Simulation summary

crystal & symmetry & theory & result \\
\hline
Cu$_{2}$ZnSnSe$_{4}$ (CZTSe) & Aem2 & DFT (PBE) & DOS within ~0.4 eV of E$_{F}$ 0.329 states/eV per atom; relative energy E$_{rel}$ (reference: I$\bar{4}$ ordering) 55.11 meV atom⁻¹ \\
HfTaSi$_{3}$Ge & Cm & optB88-vdW & DOS within ~0.4 eV of E$_{F}$ 0.398 states/eV per atom \\